Simulation summary

Crystal, System, Method, Remark, Result
reaction HCOOH* → CHOH* + O* on Ru(0001) precovered with 1.3 DMBD per nm², "1.59 nm² cell, dmbd: 2,3-dimethylbutadiene", harmonic transition-state theory on r²SCAN+rVV10//rev-vdW-DF2, the same calculation in rev-vdW-DF2 missed its lab check on clean surfaces' barriers, base-10 logarithm of the forward reaction rate constant in s⁻¹ at 200 °C 5.8; base-10 logarithm of the forward reaction rate constant in s⁻¹ at 300 °C 6.9; base-10 logarithm of the forward reaction rate constant in s⁻¹ at 400 °C 7.7
elementary step RhF6* → RhF5* + F* on O-covered Rh(111) with 9.9 preadsorbed O atoms per nm², supercell area of 1.01 nm², harmonic transition-state theory on RPBE//rev-vdW-DF2, "the layer rearranges into a higher form than its reference, and a lower one may exist; the barrier may be too high, as the path starts above the reactants' lowest state; the search may have missed a lower arrangement of the layer; no saddle was found on the path; may be too fast, as any rise to the separated fragments isn't counted", base-10 logarithm of the forward reaction rate constant in s⁻¹ at 200 °C -3.2; base-10 logarithm of the forward reaction rate constant in s⁻¹ at 300 °C -0.2; base-10 logarithm of the forward reaction rate constant in s⁻¹ at 400 °C 2.0
the reaction Mo(PhEt)* → Mo* + PhEt* on Mo(321), PhEt: ethylbenzene, harmonic transition-state theory on optB88-vdW//rev-vdW-DF2, "the same calculation in rev-vdW-DF2 missed its lab check on barriers; an adsorbate's ring lies on the surface, and has nearly left its metal; the barrier may be too low, as DFT didn't follow the whole path", base-10 logarithm of the forward reaction rate constant in s⁻¹ at 200 °C 4.5; base-10 logarithm of the forward reaction rate constant in s⁻¹ at 300 °C 6.1; base-10 logarithm of the forward reaction rate constant in s⁻¹ at 400 °C 7.2
acac ligand loss from adsorbed Ir(acac)(CO)2 to give Ir(CO)2* and acac* on Ir(100), acac: acetylacetonate, harmonic transition-state theory on RPBE//rev-vdW-DF2, "it probably has a faster way to split; only an estimate, as no saddle converged", "base-10 logarithm of the forward reaction rate constant in s⁻¹ at 200 °C 8.1; base-10 logarithm of the forward reaction rate constant in s⁻¹ at 300 °C 9.0; base-10 logarithm of the forward reaction rate constant in s⁻¹ at 400 °C 9.7; log10(k_rev/s⁻¹) at 300 °C, per site at unit coverages 2.6; log10 γ at 300 °C, γ = reaction probability per gas-surface collision -1.0"